At the HSE06+D3(BJ) level, W2MoS4Se2 [#187] shows a volume of 18.0 Å³ per atom. According to MACE-MPA-0 (machine-learned potential), Cu2SnGeP4 [I-4] has a formation energy of -0.04 eV atom⁻¹. According to PBEsol, CaF2-type PtAl2 (-3.6% axial strain in the [001] direction) (remark: without LO-TO splitting) has a highest-frequency Γ mode without LO–TO splitting of 334 cm-1. At the PBEsol level, FePt2Ni [#123] (uniaxial strain ∥ [001]: -2.25%, transverse dimensions constant) shows a net magnetic moment μ of 1.17 μB per atom. At the OFR2 level, Sr2MgH6 [#164] shows a theoretical band gap of 3.06 eV. At the optB88-vdW level, ordered CdS0.8Se0.2 [#8] shows a theoretical Eg (direct) of 0.752 eV. At the HSE06 level, SrZnInCd2 [#5] shows a density of states within about 0.4 eV of the Fermi energy of 0.413 states/eV per atom and a highest Γ-point phonon frequency of the simulation cell of 178.9 cm-1. At the r²SCAN level, In3BP4 [#115] shows a density ρ of 4.577 g/cm3, a mean distance to the closest neighbouring atom of 2.383 Å, an a of 3.871 Å, a unit-cell edge length c of 11.60 Å and an In-site bond length averaged over the 4 nearest neighbours of 2.507 Å. According to r²SCAN, BeCd3S4 [P-43m] has a volume of 22.1 Å³ per atom. According to HSE06, cubic BaMoO3 (under biaxial strain of +3.6% in the (001) plane) has a density of states within about 0.2 eV of the Fermi energy of 0.347 states/eV per atom, a strain energy of 23.09 meV/atom and a ⟨σ∥⟩ (tension positive) of 9.317 GPa. According to MACE-MPA-0 (machine-learned potential), Mo2PtNi [#47] has a volume of 14.4 Å³ per atom. According to r²SCAN, VNbC2 [P-6m2] (on the lattice of TaNbC2) (remark: without LO-TO splitting) has a highest-frequency Γ mode without LO–TO splitting of 648 cm-1.